{"formula": "FeIr3", "sg": "No. 123", "case": "(001) plane strained biaxially by +2.25%, remaining dimensions unchanged", "xc": "DFT (PBEsol)", "mean distance to the nearest neighbour [Å]": 2.693, "shortest distance from Ir to its first shell of neighbours [Å]": 2.693, "longest distance from Ir to its first shell of neighbours [Å]": 2.723}